Computed values

Mg2ZnO3 in P-3m1, -3% [0001] uniaxial strain | DFT-PBEsol | mean transverse strain 0.691 %
ordered InP0.75Sb0.25 in Amm2, +1.2% [010] uniaxial strain | SevenNet-0 (machine-learned potential) | volume 29 Å³ per atom
B1 GaAs | DFT (LDA) (remark: doubtful: it includes the strain energy of another functional's geometry) | energy relative to the zinc blende structure 263.2 meV/atom
CrFe3 in C2/m | DFT-PBE | density of states within about 0.4 eV of the Fermi level 1.275 states/eV per atom | largest spin moment on one atom 1.674 μB
TaS2, isolated sheet, biaxial in-plane strain ε = +0.75% | PET-OMat-S (machine-learned potential) (remark: without LO-TO splitting) | highest zone-center phonon frequency 356 cm⁻¹
Sc2GeHfO7 in Cm | DFT (r2SCAN) | calculated smallest direct gap 5.157 eV
ZnBe2N2 in P-3m1 | PET-MAD-S 1.6 (machine-learned potential) | volume 8 Å³ per atom
DyNbS4 in I-4m2 | DFT-PBEsol | volume 23 Å³ per atom
CoAg2Cu in P2/m, under biaxial strain of -0.8% in the (010) plane | MACE-MPA-0 (machine-learned potential) | energy relative to the unstrained cell 1.197 meV/atom | mean in-plane stress, positive in tension -1.612 GPa
PbHgS2 in R-3m | rSCAN (remark: doubtful) | hole mass (harmonic mean over directions) 0.441 m_e
ordered GeS0.5Se1.5 in C2, under uniaxial strain of +1.6% in the [001] direction, other dimensions fixed | DFT-PBE | lowest optical phonon at the zone centre (negative if imaginary) 48.58 cm⁻¹ | mean electronic relative permittivity 6.644 | long-wavelength refractive index (mean over directions) 2.578
PbSiGe2 in P3m1 | MACE-MPA-0 (machine-learned potential) (remark: without LO-TO splitting) | highest zone-center phonon frequency 316 cm⁻¹
ordered Ta0.25Nb0.75Co2 in R3m, +0.8% [0001] uniaxial strain | SevenNet-l3i5 (machine-learned potential) | energy relative to the unstrained cell 0.540 meV/atom | uniaxial stress, positive in tension 1.710 GPa
ScSn2TaO6 in Pmm2 | SevenNet-0 (machine-learned potential) | volume 14 Å³ per atom
HgZnGa4S8 in C2, at p = 6 GPa | revPBE | hole mass (harmonic mean over directions) 0.417 m_e
Ga2Ge2O7 in Fd-3m | MS2 | mean electron effective mass 0.15 electron masses